Calculations on ordered W$_{0.5}$Mo$_{0.5}$Pt (P4/mmm) (keeping the WMoRh$_2$ lattice) with SOGGA yield a density of states within about 0.2 eV of the Fermi level of 0.961 states/eV per atom.
With LDA, we obtain for CuSn$_2$ intermetallic (Fm$\bar{3}$m) (remark: doubtful) a density of states within about 0.2 eV of the Fermi level of 0.508 states/eV per atom and a mean Fermi velocity of 10.70 10⁵ m/s.
Calculations on rutile tungsten dioxide (P4$_2$/mnm) (-0.5% equibiaxial strain in (100)) with WC yield a density of states within about 0.2 eV of the Fermi level of 0.242 states/eV per atom, an energy relative to the unstrained cell of 0.709 meV/atom and a mean in-plane stress, positive in tension of -1.884 GPa.
Calculations on PdNi$_3$Si$_4$ (palladium nickel silicide) (Amm2) (-1% equibiaxial strain in (100)) with PBEsol yield a density of states within about 0.2 eV of the Fermi level of 0.269 states/eV per atom, an energy relative to the unstrained cell of 1.781 meV/atom and a mean in-plane stress, positive in tension of -2.330 GPa.
With HSE06, we obtain for BaCu$_2$Sn intermetallic (R$\bar{3}$m) (keeping the BaAu$_2$Sn lattice) a density of states within about 0.2 eV of the Fermi level of 0.221 states/eV per atom and a mean Fermi velocity of 8.011 10⁵ m/s.
Calculations on InGa2BSb4 (Pm) with rMS-RPBEl yield a density of states within about 0.2 eV of the Fermi level of 0.051 states/eV per atom.
With HISS, we obtain for ZrW$_2$Mo$_2$C$_5$ (zirconium tungsten molybdenum carbide) (P3m1) (keeping the TaW$_2$Mo$_2$C$_5$ lattice) a density of states within about 0.2 eV of the Fermi level of 0.272 states/eV per atom.
Calculations on CoNiSn$_2$ intermetallic (P$\bar{3}$m1) with HSE06 yield a density of states within about 0.2 eV of the Fermi level of 0.426 states/eV per atom and a mean Fermi velocity of 8.335 10⁵ m/s.